DFT-PBEsol predicts that the barium silver manganese sulfide BaAg₂MnS₄ (I222) (+1.5% shear strain between [001] and [100]) has a magnetic moment of 0.39 μB per atom.
DFT-HSE06 predicts that the magnesium iron tin oxide MgFeSn₂O₆ (R3) has a magnetic moment of 0.40 μB per atom.
DFT-PBEsol gives Mo5CrN6 (C2/m) (on the lattice of Hf5CrN6) a magnetic moment of 0.25 μB per atom.
DFT-PBEsol predicts that the Y-Co-Hg compound Y₅CoHg₄ (P4/mmm) (at 1 GPa) has a magnetic moment of 0.05 μB per atom.
DFT-r2SCAN gives V₃Nb₃Ge₂Si (P6̄2m) a magnetic moment of 0.42 μB per atom.
PBEsol+SOC gives the Mn-Cu-Al compound MnCu₄Al₅ (P4/mmm) a magnetic moment of 0.10 μB per atom.
WC gives Zn2Fe3Ge (R-3m) a magnetic moment of 0.97 μB per atom.
DFT-PBEsol predicts that BaCoO2 (Cmme) (-0.75% biaxial strain in the (010) plane) has a magnetic moment of 0.00 μB per atom.